Computed values

| Formula | Space group | Method | Result |
|---|---|---|---|
| thallium calcium oxide Tl2CaO2 | R-3m | r²SCAN+rVV10 shifted to the HSE06 gap | refractive index at 589 nm (E ⊥ c) 2.99; refractive index n in the crystallographic c direction at λ = 589 nm 2.80 |
| Ba2PuTcO6 | Fm-3m | r²SCAN+U | shortest Tc–O distance 2.02 Å; shortest Pu–O distance 2.21 Å; shortest Ba–O distance 2.99 Å |